Relaxed structures from a DFT study of MoCp adsorbed on Mo(110) precovered with 10.7 O per nm²

They can include metastable forms and reference structures, such as a clean host or a free molecule. Learned potentials proposed many of the starting structures, and made any amorphous part.

A slab (C5H5Mo65O12), relaxed in rev-vdW-DF2 with the first 32 atoms held:
87
Lattice="10.9074 0 0 -3.6358 10.2836 0 0 0 25" pbc="T T F"
Mo 0 0 6
Mo 2.727 0 6
Mo 5.454 0 6
Mo 8.181 0 6
Mo -0.909 2.571 6
Mo 1.818 2.571 6
Mo 4.545 2.571 6
Mo 7.272 2.571 6
Mo -1.818 5.142 6
Mo 0.909 5.142 6
Mo 3.636 5.142 6
Mo 6.363 5.142 6
Mo -2.727 7.713 6
Mo 0 7.713 6
Mo 2.727 7.713 6
Mo 5.454 7.713 6
Mo 0.909 1.285 8.226
Mo 3.636 1.285 8.226
Mo 6.363 1.285 8.226
Mo 9.089 1.285 8.226
Mo 0 3.856 8.226
Mo 2.727 3.856 8.226
Mo 5.454 3.856 8.226
Mo 8.181 3.856 8.226
Mo -0.909 6.427 8.226
Mo 1.818 6.427 8.226
Mo 4.545 6.427 8.226
Mo 7.272 6.427 8.226
Mo -1.818 8.998 8.226
Mo 0.909 8.998 8.226
Mo 3.636 8.998 8.226
Mo 6.363 8.998 8.226
Mo 5.473 0.001 10.434
Mo 1.825 2.535 10.426
Mo -1.812 5.123 10.434
Mo 3.647 5.134 10.438
Mo 5.49 7.718 10.426
Mo 8.197 0.001 10.471
Mo -0.904 2.555 10.471
Mo 4.539 2.567 10.467
Mo 7.272 2.571 10.458
Mo 0.931 5.12 10.45
Mo 6.365 5.149 10.467
Mo -2.671 7.684 10.534
Mo 0.041 7.684 10.492
Mo 2.755 7.699 10.45
Mo -0.863 10.24 10.534
Mo -3.589 10.25 10.496
Mo 0.012 3.694 12.623
Mo 2.662 3.725 12.633
Mo 4.648 6.533 12.634
Mo 3.794 9.042 12.623
Mo 1.001 1.152 12.722
Mo 3.723 1.193 12.715
Mo 9.188 1.216 12.73
Mo 6.417 1.296 12.701
Mo 5.472 3.844 12.71
Mo 8.189 3.802 12.701
Mo -0.778 6.274 12.722
Mo 1.939 6.343 12.729
Mo 7.389 6.378 12.714
Mo 1.097 8.927 12.721
Mo 6.52 8.956 12.722
Mo -1.598 8.844 12.931
O 5.056 0.346 13.899
O 7.733 0.343 13.883
O 10.496 0.292 13.938
O 1.29 2.866 13.894
O 6.786 2.915 13.903
O 9.526 2.88 13.883
O 8.631 5.402 13.899
O 5 8.112 13.894
O 2.32 0.265 13.957
O 7.796 8.009 13.957
O 4.003 3.138 14.139
O 5.645 5.462 14.141
Mo 3.746 5.062 14.554
C 0.44 5.959 14.791
C 1.798 7.887 14.788
C 0.405 8.323 14.849
C 1.849 6.409 14.91
C -0.439 7.124 14.851
H 0.131 4.984 15.174
H 2.613 8.506 15.171
H -1.402 7.083 15.362
H 0.122 9.243 15.361
H 2.429 6.002 15.825
